{"compound": "ferroelectric orthorhombic hafnium dioxide", "system": "+0.8% uniaxial strain along [100]", "experiment": "unstrained HfO2 (phase not stated): density 10.1 g/cm³", "method": "PBEsol", "a-axis length [Å]": 5.270, "unit-cell parameter b [Å]": 5.005, "lattice constant c [Å]": 5.034, "mass density [g/cc]": 10.53, "average distance from each atom to its closest neighbor [Å]": 2.059, "shortest center-to-vertex distance in the O coordination polyhedron [Å]": 2.029}
{"compound": "PbBi5", "space_group": "P-62m", "system": "at 6 GPa", "method": "PBEsol", "a-axis length [Å]": 5.933, "lattice constant c [Å]": 5.436, "mass density [g/cc]": 12.55, "average distance from each atom to its closest neighbor [Å]": 3.361}
{"compound": "PdNi2", "space_group": "Immm, No. 71", "system": "+1% biaxial strain in the (010) plane", "method": "PBEsol", "a-axis length [Å]": 2.631, "unit-cell parameter b [Å]": 3.473, "lattice constant c [Å]": 7.854, "mass density [g/cc]": 10.36, "average distance from each atom to its closest neighbor [Å]": 2.510, "shortest center-to-vertex distance in the Pd coordination polyhedron [Å]": 2.561}
{"compound": "Os", "space_group": "P63/mmc", "system": "at 5 GPa", "experiment": "Os (P63/mmc) at ambient pressure: density 22.6 g/cm³ (293 K, given as specific gravity); Os (hcp, P63/mmc) at ambient pressure: a = 2.74, c = 4.32 Å (298 K)", "method": "PBEsol", "a-axis length [Å]": 2.719, "lattice constant c [Å]": 4.297, "mass density [g/cc]": 22.97, "average distance from each atom to its closest neighbor [Å]": 2.661, "shortest center-to-vertex distance in the Os coordination polyhedron [Å]": 2.661, "maximum distance from Os to its first-shell neighbors [Å]": 2.719}
{"compound": "BST50", "space_group": "Pm, No. 6", "system": "+2.25% uniaxial strain along [010]", "method": "PBEsol", "remark": "doubtful: the cells may differ in a second way, such as a distortion that only some of them made, so their differences needn't come from the stated change", "a-axis length [Å]": 3.939, "lattice constant c [Å]": 3.917, "average distance from each atom to its closest neighbor [Å]": 2.094, "shortest center-to-vertex distance in the Ti coordination polyhedron [Å]": 1.884, "maximum distance from Ti to its first-shell neighbors [Å]": 2.056, "average transverse strain [%]": -0.701}
{"compound": "Ru5Rh", "space_group": "Pmm2, No. 25", "system": "+4.5% uniaxial strain along [100]", "method": "PBE", "a-axis length [Å]": 2.845, "unit-cell parameter b [Å]": 12.78, "lattice constant c [Å]": 4.664, "mass density [g/cc]": 11.92, "average distance from each atom to its closest neighbor [Å]": 2.637, "shortest center-to-vertex distance in the Ru coordination polyhedron [Å]": 2.626}
{"compound": "PdCo", "space_group": "R-3m, No. 166", "method": "PBEsol", "remark": "not the ground state", "a-axis length [Å]": 2.644, "lattice constant c [Å]": 12.62, "mass density [g/cc]": 10.78, "average distance from each atom to its closest neighbor [Å]": 2.600}
{"compound": "Zn3SSe2", "space_group": "Cmc21, No. 36", "system": "-4.5% biaxial strain in the (100) plane", "method": "r2SCAN", "a-axis length [Å]": 12.34, "unit-cell parameter b [Å]": 6.506, "lattice constant c [Å]": 6.164, "mass density [g/cc]": 5.184, "average distance from each atom to its closest neighbor [Å]": 2.338, "shortest center-to-vertex distance in the S coordination polyhedron [Å]": 2.295}